DFT results

Within SCAN, moissanite-6H (carborundum) (initial symmetry P63mc, configuration 2) (remark: doubtful: it includes the strain energy of another functional's geometry) is found to have an energy relative to the R3m structure of -1.77 meV/atom.